| crystal | symmetry | system | method | remark | result |
|---|---|---|---|---|---|
| diamond cubic Si | - | nearest-neighbor O_i–Zn_Si pair, net spin 1 μB at charge -1 and 0 μB at charge -2 | HISS | the pair isn't bound at some charges; this method missed its lab check | (−1/−2) level relative to the valence band maximum 1.18 eV; (−1/−2) level's depth below the conduction band minimum 0.24 eV |
| fourth transition state in the aqueous cleavage of the Si-Si bond of SiH(SiH3)F-SiH3 (a cluster model of silicon) by NH2O⁻ | - | 3 further explicit waters, etchant at 1 mol/L, associative path; at this point: H transfer | ωB97M-V/SMD//B3LYP-D4 | - | IAO net charge q(Si) of the central atom 1.25 e; leaving-silicon IAO charge -0.12 e |
| bare α-Al2O3(0001) | - | reaction AlMe2* → AlMe* + Me* (further dissociation; following AlMe3 → AlMe2* + Me*; the grafted Al is bonded to three O of the surface), 1.37 nm² cell | RPBE//r2SCAN+rVV10 | not checked against measurements | activation energy Ea -0.05 eV; maximum uphill energy along the reaction pathway, from any state to any later one 0.00 eV |
| amorphous indium gallium zinc oxide with an atomic ratio of In:Ga:Zn = 3:1:1 | - | O atom (neighbours Ga at 1.87 Å (which has 4 O), In at 2.18 Å (5 O), In at 2.26 Å (3 O), In at 2.34 Å (6 O); 2.45 Å from the defect) at an O vacancy (charge 0; the missing O was bonded to 2 In and 1 Ga; nearest metals In at 1.4 Å, Ga at 1.8 Å, In at 2.9 Å, In at 3.3 Å and Zn at 3.5 Å), 1 eV broadening, energy scale calibrated to ZnO's measured peak | LAK with a full core hole on r2SCAN geometries | such values missed their lab check; a learned potential made the glass; includes a lasting rearrangement of the glass | O K-edge XANES onset energy at σ = 0.25 Mb 531.50 eV; O K-edge XAS intensity-weighted average energy (IWAE, 528–548 eV) 538.60 eV; oxygen K-edge absorption peak energy (1st of 5 peaks) 533.6 eV; O K-edge XAS peak position (peak 2 of 5) 536.9 eV; O K-edge absorption peak energy (3rd of 5 peaks) 539.0 eV; position of the 4th of 5 absorption peaks at the O K edge 542.7 eV |
| the gas-phase dissociation AsMe2(NEtMe) → AsMe2 + NEtMe | - | - | ωB97M-V//ωB97X-D3(BJ) | not checked against measurements | bond dissociation energy at 0 K 2.38 eV |
| bilayer of PtSSe (Se-Pt-S from the bottom) on PtSe2 in AbC AcB stacking | - | sites lettered from the bottom, anions in capitals, strained to a common lattice | DFT (LDA) | not checked against measurements | E_VBM − E_vac (top side) -5.838 eV; E_CBM − E_vac (top side) -5.258 eV |
| adsorbed AlI3 on the Al/Cu-terminated (001) facet of the η2 phase of CuAl (lattice parameters a > c > b) | - | - | detailed balance with unit sticking on optB88-vdW//rev-vdW-DF2 | the same calculation in rev-vdW-DF2 missed its lab check on binding energies | common logarithm of the desorption rate coefficient k_des in s⁻¹ at 200 °C -9.8; common logarithm of the desorption rate coefficient k_des in s⁻¹ at 300 °C -5.1; common logarithm of the desorption rate coefficient k_des in s⁻¹ at 400 °C -1.9 |
| amorphous indium gallium zinc oxide with an atomic ratio of In:Ga:Zn = 1:1:4 | - | Zn atom (bonded to 4 O; 3.20 Å from the defect) at an O vacancy with one H 3.0 Å away (charge -1; as H on metal; the missing O was bonded to 1 In and 2 Zn; the metals nearest to the vacant site are In at 1.5 Å, Zn at 1.7 Å, Zn at 2.6 Å, Ga at 3.1 Å and Zn at 3.1 Å) | HSE06 on r2SCAN geometries | such values missed their lab check; a learned potential made the glass; metals trap two of the electrons, and in HSE06 such forms are almost never as stable as charge +1 | ⁶⁷Zn quadrupolar coupling constant C_Q -25.7 MHz |
| alpha-cristobalite SiO2 (101) surface carrying 4.9 × 10¹⁴ single silanols/cm² | - | band of the torsion of OH bonded to Si (mixed with the bend of OH bonded to Si; the higher in wavenumber of 2 such; one mode per cell) at the reacting site after the step Hf-O-H* + SiH(NMe2)3 → Hf-O-SiH(NMe2)2* + HNMe2 (earlier: HfCl4 binds at O-H and loses Cl as HCl, then H2O replaces the grafted group's Cl with OH, releasing HCl (three times)), 1.6 nm² cell | r2SCAN+rVV10 | the product may have lower forms | fraction of the band's vibrational character from the assigned motion 51 % |
| BH3 on Ru(10-15) with 2.4 Me-amd nm⁻² preadsorbed | - | 1.69 nm² cell, Me-amd: N,N'-dimethylacetamidinate | r2SCAN+rVV10//rev-vdW-DF2 | the same calculation in rev-vdW-DF2 missed its lab check on clean surfaces | E_ads (negative if bound) -2.93 eV |
| amorphous In-Ga mixed oxide with a molar In-to-Ga ratio of 3:1 | - | O atom (bonded to 3 In; 3.56 Å from the defect) at interstitial H (charge -1; as H on metal; nearest metals In at 1.8 Å, In at 2.0 Å, Ga at 2.9 Å, In at 3.1 Å and In at 3.3 Å) | HSE06 on r2SCAN geometries | such values missed their lab check; a learned potential made the glass; usually not the lowest form at this charge | nuclear quadrupole coupling constant C_Q of ¹⁷O 6.17 MHz |
| amorphous InGaZnO4 with 6.9 OH per nm² | - | C atom (in C2H5Al; bonded to 3 H and C) of the adsorbed product of the step O-H* + O-AlEt2* → (O)2AlEt* + C2H6 (earlier: AlEt3 monomer binds at O-H and loses Et as C2H6), coverage 0.86 per nm² | r2SCAN ΔSCF on r2SCAN+rVV10 geometries | its lab check passed, but had no case like this; one small patch, and a learned potential made the glass; the surface is metastable, as it has a lower form; the product may have lower forms | C 1s core-level binding energy (CLBE, from the surface's pre-adsorption vacuum level, aligned to one measured peak) 288.97 eV |
| elementary step CH2NH2* → CH2* + NH2* on the Al-terminated D0₂₃-ZrAl3(110) slab | - | - | RPBE//rev-vdW-DF2 | - | activation energy from the adsorbed reactant 1.62 eV |
| an intermediate of the gas-phase ligand exchange Pt(CH2CHCH2)2 + BH3 → PtH(CH2CHCH2) + BH2CH2CHCH2 | - | singlet, with both the old and the new bonds | ωB97X-D3(BJ) | - | scissile Pt–C bond distance 2.24 Å; Mayer bond order for the platinum–carbon bond that undergoes cleavage in the reaction 0.93; scissile B–H bond distance 1.38 Å; Mayer bond order for the boron–hydrogen bond that undergoes cleavage in the reaction 0.51; Pt-H bond distance (bond that forms during the reaction) 1.72 Å; Mayer bond index of the Pt-H bond that the reaction creates 0.46 |
| AuAl2 | Fm-3m | free-standing 1.07 nm diameter [110] nanowire, 21 atoms per repeat, as Al14Au7 | PBEsol on rescaled r2SCAN geometries | not checked against measurements; partly reconstructed from the ideal cut | excess energy with respect to bulk at 0 K 0.615 eV atom⁻¹; (E − E_bulk)/A at 0 K (A the nominal surface area) 1.46 J m⁻² |
| amorphous Ga-Zn mixed oxide with a molar Ga-to-Zn ratio of 1:2 | - | O atom (bonded to 1 Ga and 3 Zn; 3.21 Å from the defect) at an O vacancy holding one H (charge +1; as H on metal; the missing O was bonded to 1 Ga and 2 Zn; nearest metals Ga at 1.8 Å, Zn at 1.9 Å, Zn at 2.4 Å, Zn at 3.3 Å and Zn at 3.4 Å) | LAK on r2SCAN geometries | such values missed their lab check; a learned potential made the glass | nuclear quadrupole coupling constant C_Q of ¹⁷O -1.87 MHz |
| w-AlN | - | Co_Al, charge -2, spin 1, about C1 symmetry, nucleus: Al with 4 N at 1.81 to 1.94 Å, 3.01 Å from the atom with the most spin | hybrid DFT (HSE06) | the isotropic part lacks core polarization | a_iso(²⁷Al) 2.27 MHz; axial part b of the aluminum-27 hyperfine interaction (A∥ = A_iso + 2b) 0.82 MHz |
| InAs | F-43m | under a constant hydrostatic pressure of 4 GPa, in tension along [111], other stresses relaxed, stress and strain counted from the hydrostatic state | DFT (r2SCAN) | - | minimum phonon frequency over q-points commensurate with a small supercell at a tensile strain of 17.5% (excluding acoustic modes at Γ, imaginary given as negative) 1.26 THz |
| zircon-type ZrSiO4 | - | nearest-neighbor Vac_Zr–Vac_O pair, charge 0, atom: Zr with 7 O at 1.97 to 2.24 Å, 3.7 Å from the defect | HSE06 ΔSCF on r2SCAN geometries | such values missed their lab check, which had only other elements | Zr 3d core-level shift relative to the perfect crystal -0.32 eV |
| clean GaP(110) surface | - | etch step (*F)(*PF)GaF2 → the surface without it + GaF3(g) (GaF3 leaving; once the site has reacted with 3 F2), 1.25 nm² cell | RPBE//r2SCAN+rVV10 | not checked against measurements; it's only for a move to another site; the saddle may be that of another motion | energy barrier 0.71 eV; reverse barrier height referenced to the adsorbed products 0.78 eV; largest cumulative energy rise from any state to a later one on the reaction and desorption pathway 0.91 eV |
| O vacancy with added H near the interface of monoclinic HfO2(001) on amorphous SiO2 | - | 0.5 Å into the monoclinic HfO2 from interface 2 | DFT (r2SCAN) | one site in one model; includes a wider rearrangement of the stack; not checked against measurements | binding energy of H relative to a free H atom (positive if bound), charge state +1 before and after binding 3.55 eV; binding energy (positive if bound) relative to a free H atom (Fermi level at mid-gap of monoclinic HfO2) 3.34 eV |
| Zn–Se bond cleavage in Zn(OH)(H2O)2-SeH (a cluster model of ZnSe) by HBr in aqueous solution | - | 3 further explicit waters, etchant at 1 mol/L, its parts already together, a path on which the metal first binds the new group | B3LYP-D4/C-PCM | this method missed its lab check; the metal has fewer neighbors than in many solids, so may react far more easily than its film; the metal may hold too few waters; ωB97M-V's barriers on metals are below measured ones | rise in G at 25 °C evaluated between the same two points as the ωB97M-V barrier 62.6 kJ/mol |
| GaN(10-10), with one F on each top Ga and one H on each top N | - | etch step *GaF + *N + HF(g) + HF(g) → *GaF-F + *N-H + HF(g) (HF splitting its H-F bond over GaF and N, with a second HF as the proton's relay), 0.99 nm² cell | r2SCAN+rVV10 | - | new Ga-F bond length in the product 1.78 Å; new N-H bond length in the product 1.01 Å |
| a Ge dangling bond (backed by two Ge and one Si) with added SH near the interface of SiO2 on relaxed Si0.25Ge0.75(001) | - | 0.5 Å into the Si0.25Ge0.75 from interface 2 | HISS | one site in one model; the site was built around H, so may be tight; a lower structure may be missing; its depth differs with its charge; not checked against measurements | passivation reaction energy (negative if exothermic) exchanging atoms with orthorhombic S8 and H2 molecules (Fermi level at mid-gap of Si0.25Ge0.75) -0.94 eV; passivation reaction energy (negative if exothermic) from H2S, releasing 1/2 H2, Fermi level at mid-gap of Si0.25Ge0.75 -0.44 eV |